Computed values

KI (Fm3̄m), tellurium substituting for iodine, 1/16 substitution by DFT-PBE → net spin moment of the cell 0.998 μB, largest spin moment on one atom 0.410 μB
AlN, carbon substituting for nitrogen, x_C = 12.5% by DFT (r2SCAN) → net spin moment of the cell 1 μB, largest spin moment on one atom 0.345 μB
ordered AlTa₀.₅Nb₀.₅N₂O (P1), carbon substituting for nitrogen (site 2 of 4), x_C = 25% by DFT-PBE → net spin moment of the cell 1 μB, largest spin moment on one atom 0.397 μB
ordered In₀.₅Al₀.₅N (P3m1), neutral aluminum vacancy defect, 36-site supercell by DFT-PBE → net spin moment of the cell 2.992 μB, largest spin moment on one atom 0.489 μB
HfSSe (P3m1), phosphorus substituting for selenium, 1/9 substitution by PBE+D3(BJ) (remark: doubtful) → net spin moment of the cell 0.186 μB, largest spin moment on one atom 0.016 μB
zinc-blende AlAs (F-43m), Te substituting for As, 1 in 16 by DFT-PBEsol (remark: doubtful) → net spin moment of the cell 0.101 μB, largest spin moment on one atom 0.001 μB
MgCdHgTe₃ (P3m1), gallium substituting for magnesium, 1/4 substitution by DFT (r2SCAN) (remark: doubtful: the moment doesn't fit the electron count, so bands are partly filled on this k-mesh) → net spin moment of the cell 0.555 μB, largest spin moment on one atom 0.131 μB
cubic Li₃Sb, neutral antimony vacancy defect, 64-site supercell by DFT-PBE (remark: doubtful) → net spin moment of the cell 0.248 μB, largest spin moment on one atom 0.021 μB
Ga₅AlN₆ (P3m1), carbon substituting for nitrogen (site 5 of 6), 1/24 substitution by DFT-PBEsol (remark: doubtful) → net spin moment of the cell 0.489 μB, largest spin moment on one atom 0.141 μB
ordered Si₂.₂₅Ge₀.₇₅N₄ (P1), neutral nitrogen vacancy defect (site 3 of 16), 28-site supercell by DFT-PBE → net spin moment of the cell 1 μB, largest spin moment on one atom 0.093 μB
Mg₃NF₃ (Pm3̄m), neutral fluorine vacancy defect, 28-site supercell by AM05 → net spin moment of the cell 0.999 μB, largest spin moment on one atom 0.031 μB
InSbNi₂O₆ (R3), zinc substituting for nickel (site 1 of 2), x_Zn = 25% by DFT (LDA) (remark: not the ground state) → net spin moment of the cell 6 μB, largest spin moment on one atom 1.533 μB